{"compound": "Fe2Ni", "space_group": "I4/mmm", "method": "DFT-PBEsol", "total magnetic moment per atom [μB per atom]": 1.78}
{"compound": "Rb3SmSb2", "space_group": "Cmce", "method": "r2SCAN+rVV10", "remark": "4f moments left out", "total magnetic moment per atom [μB per atom]": 0.00}
{"compound": "TiSn3Sb5", "space_group": "Pm", "method": "r2SCAN+rVV10", "total magnetic moment per atom [μB per atom]": 0.00}
{"compound": "CaAgCoF6", "space_group": "C2/c", "method": "r2SCAN+U", "remark": "the magnetic order is undecided", "total magnetic moment per atom [μB per atom]": 0.00}
{"compound": "Zn2Sn2As3P", "space_group": "C2", "method": "r2SCAN+rVV10", "total magnetic moment per atom [μB per atom]": 0.00}
{"compound": "Mg2TeSe", "space_group": "Pna21", "method": "hybrid DFT (HSE06)", "total magnetic moment per atom [μB per atom]": 0.00}
{"compound": "Zn2ZrO4", "space_group": "Pmn21", "method": "DFT (r2SCAN)", "total magnetic moment per atom [μB per atom]": 0.00}
{"compound": "CuNiF8", "space_group": "Imm2", "method": "DFT (r2SCAN)", "total magnetic moment per atom [μB per atom]": 0.00}
{"compound": "C2NF3", "space_group": "Pnma", "method": "HSE06+D3", "total magnetic moment per atom [μB per atom]": 0.00}
{"compound": "CaFeVO5", "space_group": "C2/c", "method": "r2SCAN+U", "total magnetic moment per atom [μB per atom]": 0.00}
{"compound": "Cr5Ge", "space_group": "Immm", "method": "DFT (r2SCAN)", "total magnetic moment per atom [μB per atom]": 0.33}
{"compound": "SrInRuO5", "space_group": "P212121", "method": "r2SCAN+rVV10", "total magnetic moment per atom [μB per atom]": 0.00}
{"compound": "Sc2V3Sb4", "space_group": "Cm", "method": "r2SCAN+rVV10", "total magnetic moment per atom [μB per atom]": 0.02}
{"compound": "Sr2SnC3", "space_group": "P-1", "method": "r2SCAN+rVV10", "remark": "the magnetic order is undecided", "total magnetic moment per atom [μB per atom]": 0.03}
{"compound": "AuCrF3", "space_group": "P4/mmm", "method": "r2SCAN+U", "total magnetic moment per atom [μB per atom]": 0.00}
{"compound": "CuMnOSe", "space_group": "P2/c", "method": "r2SCAN+rVV10", "total magnetic moment per atom [μB per atom]": 0.00}